Computed values

formula	space group	case	functional	remark	result
ordered SrSe0.25Te0.75	No. 65	-	PBEsol+D3	-	calculated electronic band gap 1.69 eV
Ni8As2P	No. 12	biaxial ε∥ = +1.6%, (001) plane	hybrid DFT (HSE06)	-	calculated electronic band gap 0.00 eV
Sr2CdGeN	No. 11	-3% equibiaxial strain in (001), other strain components zero	DFT (r2SCAN)	doubtful	strain energy per atom 18.46 meV per atom
Co2Se3	No. 11	+1% uniaxial strain parallel to [001]	PBEsol+DMFT	-	largest paramagnetic-state d-shell local moment at long times 0.155 μ_B; largest instantaneous d-shell magnetic moment 1.368 μ_B; quasiparticle mass renormalization 1.272